Simulation summary

compound, symmetry, case, functional, result
HfZrSi2C4, P3m1, -, r2SCAN, lattice constant a 3.327 Å; lattice constant c 11.03 Å; density 5.873 g/cm³; mean distance to the nearest neighbour 1.977 Å; mean distance from Zr to its 4 nearest neighbours 2.136 Å
TaFeB, No. 157, "oxygen atom occupying a boron lattice site (6-fold site), on 1 of 9 sublattice sites", PBEsol, lattice constant a 5.889 Å; lattice constant c 3.215 Å; mean distance from the doped site to its 6 nearest neighbours 2.119 Å; change in volume per atom 0.537 %
Hf3ZrN2, P-3m1, "Mo substituting for Zr, 1 in 6", r2SCAN, lattice constant a 6.449 Å; lattice constant c 5.163 Å; mean distance from the doped site to its 3 nearest neighbours 2.261 Å; change in volume per atom -1.401 %
InGaZnO₄, No. 160, "arsenic atom occupying a gallium lattice site, on 1 of 4 sublattice sites", r2SCAN, lattice constant a 3.350 Å; lattice constant c 25.96 Å; mean distance from the doped site to its 5 nearest neighbours 2.045 Å; change in volume per atom 2.496 %
RuIr, Cm, "Au substituting for Ru (site 5 of 5), 1 in 15", r2SCAN, lattice constant a 16.62 Å; lattice constant b 2.725 Å; lattice constant c 6.419 Å; mean distance from the doped site to its 12 nearest neighbours 2.756 Å; change in volume per atom 0.919 %
La₄Zn₃Si₅, No. 187, "indium atom occupying a zinc lattice site (site 2 of 2), on 1 of 9 sublattice sites", r2SCAN, lattice constant a 4.209 Å; lattice constant c 17.60 Å; mean distance from the doped site to its 3 nearest neighbours 2.557 Å; change in volume per atom 1.138 %
HfMo₃, No. 71, -, r2SCAN, lattice constant a 3.229 Å; lattice constant b 4.549 Å; lattice constant c 9.125 Å; density 11.55 g/cm³; mean distance to the nearest neighbour 2.733 Å; mean distance from Hf to its 14 nearest neighbours 2.981 Å
SrNi₄Cu₈, No. 139, "cobalt atom occupying a copper lattice site (9-fold site), with 6.25% cobalt", r2SCAN, lattice constant a 8.415 Å; lattice constant c 4.733 Å; mean distance from the doped site to its 9 nearest neighbours 2.537 Å; change in volume per atom -0.062 %
TlIn₅S₆, No. 11, "zinc atom occupying a thallium lattice site, on 1 of 4 sublattice sites", r2SCAN, lattice constant a 8.957 Å; lattice constant b 3.938 Å; lattice constant c 17.60 Å; mean distance from the doped site to its 13 nearest neighbours 3.702 Å; change in volume per atom 0.369 %
Hf₄NiSi, No. 97, "gold atom occupying a nickel lattice site, on 1 of 4 sublattice sites", r2SCAN, lattice constant a 6.466 Å; lattice constant c 5.340 Å; mean distance from the doped site to its 10 nearest neighbours 2.827 Å; change in volume per atom 1.978 %
NbSn5, Pmma, -, r2SCAN, lattice constant a 9.887 Å; lattice constant b 4.082 Å; lattice constant c 7.384 Å
Ti₃Ru, No. 123, -, r2SCAN, lattice constant a 3.064 Å; lattice constant c 6.724 Å; density 6.437 g/cm³; mean distance to the nearest neighbour 2.694 Å; shortest distance between two atoms 2.642 Å
Mg₃MnO₄, No. 65, "nickel atom occupying a manganese lattice site, on 1 of 8 sublattice sites", r2SCAN, lattice constant a 6.035 Å; lattice constant b 8.521 Å; lattice constant c 3.002 Å; mean distance from the doped site to its 6 nearest neighbours 2.124 Å; change in volume per atom -0.619 %
beta-BiTaO₄, -, "sodium atom occupying a tantalum lattice site (site 1 of 2), on 1 of 4 sublattice sites", r2SCAN, lattice constant a 5.325 Å; lattice constant b 7.989 Å; lattice constant c 7.604 Å; mean distance from the doped site to its 6 nearest neighbours 2.320 Å; change in volume per atom -2.079 %
gamma-Ti₃O₅, No. 15, "beryllium atom occupying an oxygen lattice site (site 1 of 3), on 1 of 20 sublattice sites", r2SCAN, lattice constant a 10.03 Å; lattice constant b 5.097 Å; lattice constant c 7.090 Å; change in volume per atom -0.139 %
Li3VOF5, P1, -, PBEsol, lattice constant a 4.955 Å; lattice constant b 4.958 Å; lattice constant c 5.182 Å
BaTl2S2, R-3m, "Cd substituting for Tl, 1 in 14", r²SCAN+rVV10, lattice constant a 4.394 Å; lattice constant c 27.30 Å; mean distance from the doped site to its 3 nearest neighbours 2.699 Å; change in volume per atom -1.509 %
TaNb7N5, Amm2, -, r2SCAN, lattice constant a 6.135 Å; lattice constant b 6.109 Å; lattice constant c 8.785 Å
Ga₄BAs₃Sb₂, No. 160, -, r2SCAN, lattice constant a 4.014 Å; lattice constant c 49.45 Å; density 5.471 g/cm³; mean distance to the nearest neighbour 2.413 Å; shortest distance between two atoms 2.285 Å
TiRhPtZn, I-4m2, -, r2SCAN, lattice constant a 4.043 Å; lattice constant c 6.984 Å
Zr₃CN, No. 160, -, r2SCAN, lattice constant a 3.313 Å; lattice constant c 23.86 Å
AgBGeO₄, No. 82, -, r2SCAN, lattice constant a 4.879 Å; lattice constant c 7.039 Å
Cu₃PSe₄, No. 31, "gallium atom occupying a copper lattice site (site 1 of 2), on 1 of 12 sublattice sites", r2SCAN, lattice constant a 7.955 Å; lattice constant b 6.621 Å; lattice constant c 6.362 Å; mean distance from the doped site to its 4 nearest neighbours 2.410 Å; change in volume per atom 2.678 %
Mo₃VSe₇Te, No. 156, "sulfur atom occupying a selenium lattice site (site 4 of 7), on 1 of 21 sublattice sites", r²SCAN+D3(BJ), lattice constant a 3.332 Å; lattice constant c 26.06 Å; mean distance from the doped site to its 3 nearest neighbours 2.364 Å; change in volume per atom -0.462 %